formula, space group, case, measured, method, calculated E_gap [eV]
Ca2GaSi3, Pmm2, -, -, DFT-HSE06, 0.0
RuP, "Cmcm, no. 63", -, -, DFT (LDA), 0.0
CuPt-ordered InAlP2, R3m, -2% biaxial strain in the (0001) plane, "Al0.5In0.5P (alloy, F-43m): smallest direct gap 2.61 eV (film, 6e+17 carriers per cm³, p-type cladding layer in laser structure, photoreflectance)", DFT-PBEsol, 1.0
In4GaAs4Sb, I-4m2, +1.5% biaxial strain in the (001) plane, -, r2SCAN+D3(BJ)-ATM, 0.0